r2SCAN+rVV10 gives C5H4CuO4 (P41212) a volume of 9.2 Å^3/atom. r2SCAN+U predicts that Mn2 O15 P5 (P2/c) has a volume of 12.5 Å^3/atom. r²SCAN predicts that Ag5 Ba2 Ga4 (C2/m) has a volume of 24.1 Å^3/atom. r²SCAN gives Au1 Cr1 Ge1 Se3 (Cmcm) a volume of 21.6 Å^3/atom. r²SCAN predicts that Ge3 La4 Zn1 (Pmm2) has a volume of 27.3 Å^3/atom. r²SCAN gives Li6 S6 U1 (R-3m) a volume of 21.8 Å^3/atom. r²SCAN gives Al3 Ge9 La8 (C2/m) a volume of 24.8 Å^3/atom. r²SCAN gives N1 S2 V6 (C2/m) a volume of 11.8 Å^3/atom.